{"compound": "CoNiCu4", "space_group": "P3m1", "system": "(11-20) face, 3.7 Å thick", "method": "AM05", "net magnetic moment μ [Bohr magnetons per atom]": 0.41}